monoclinic C6H4ClNO (P2_1, #4) (at 1.5 GPa) was studied in HSE06+D3(BJ) (remark: doubtful), where its hole mass (harmonic mean over directions) equals 7.338 m_e.